DFT results

Within HSE06, monoclinic strontium pyroantimonate in No. 12 is found to have a volume per atom of 18.0 Å³/atom.